Simulation summary

cubic inverse perovskite Ca3GeO(110) surface
functional: r²SCAN
ionization potential: 1.8 eV

ThS2 [Fm-3m], (111) surface
functional: r2SCAN+rVV10
ionization potential: 6.5 eV

BaGa2SiTe6(110) surface [I222]
functional: r2SCAN+rVV10
ionization potential: 5.5 eV

CuBS2 [I-42d], (110) surface
functional: r²SCAN
ionization potential: 5.5 eV

anti-K2NiF4-type Ba4Bi2O(001) surface
functional: GGA-PBE
ionization potential: 2.9 eV

RbPaO3(100) surface [Pm-3m]
functional: r2SCAN+rVV10
ionization potential: 4.2 eV

Na3Ca2TaO6(103) surface [Fddd]
functional: r2SCAN+rVV10
ionization potential: 4.5 eV

K2BaCe2As4 [R-3m], (0001) surface
functional: r2SCAN+rVV10
ionization potential: 1.6 eV